Calculated properties

gas-phase ligand-exchange reaction TaH2Br3 + SiH4 → TaH3Br2 + SiH3Br; PW6B95-D3(BJ)//ωB97X-D3(BJ) (remark: not checked against measurements; the saddle lies below the separated products); enthalpy of activation at 298 K (singlet pathway, from separated reactants) 73.5 kJ mol⁻¹
gas-phase oxidative addition of CH3OH to Ir(CH2CHCH2)(CO)2 to form IrH(CH2CHCH2)(CH3O)(CO)2; CCSD(T)//ωB97X-D3(BJ) (remark: the same calculation in ωB97M-V missed its lab check on activation energies; its basis overbinds saddles with such heavy atoms, so the barrier is probably too low); enthalpy of activation at 298 K (singlet pathway, from separated reactants) 126.9 kJ mol⁻¹